Q: What does optB88-vdW give for a 2D form of triclinic PdTi$_2$S$_6$ (P-1) (3 ML)?
A: The theoretical smallest direct gap is 0.459 eV.